ordered Hf₀.₅Ti₀.₅Te₂ (C2/m)
functional: r2SCAN+rVV10
remark: doubtful: it includes the strain energy of another functional's geometry
mixing energy relative to HfTe₂ and TiTe₂ in the P-3m1 structure: 11.53 meV/atom